{"compound": "amorphous TiSi2O6", "system": "one Cl2 molecule, at one cell's lowest site, centred 2.89 Å from the nearest atom of the undisturbed glass, closest contact Cl to O 2.83 Å, at rest", "method": "r2SCAN+rVV10", "remark": "a learned potential made the glass; for the intact gas, which may also react with the glass", "rigid-host harmonic ω_max of the guest [1/cm]": 540, "2nd highest guest harmonic frequency in the frozen-host approximation [1/cm]": 130, "3rd highest harmonic frequency from the guest-only partial Hessian [1/cm]": 110, "harmonic vibrational frequency of the guest's 4th highest mode with the glass atoms frozen [1/cm]": 90, "harmonic vibrational frequency of the guest's 5th highest mode with the glass atoms frozen [1/cm]": 70, "harmonic vibrational frequency of the guest's 6th highest mode with the glass atoms frozen [1/cm]": 40}
{"compound": "amorphous GeS2", "system": "one CH4 molecule, at one cell's bottleneck, centred 2.02 Å from the nearest atom of the undisturbed glass, closest contact H to S 2.69 Å, at the transition state", "method": "r2SCAN+rVV10", "remark": "a learned potential made the glass; the top is approximate, as no saddle converged", "rigid-host harmonic ω_max of the guest [1/cm]": 3160, "2nd highest guest harmonic frequency in the frozen-host approximation [1/cm]": 3140, "3rd highest harmonic frequency from the guest-only partial Hessian [1/cm]": 3130, "harmonic vibrational frequency of the guest's 4th highest mode with the glass atoms frozen [1/cm]": 3010, "harmonic vibrational frequency of the guest's 5th highest mode with the glass atoms frozen [1/cm]": 1530, "harmonic vibrational frequency of the guest's 6th highest mode with the glass atoms frozen [1/cm]": 1530}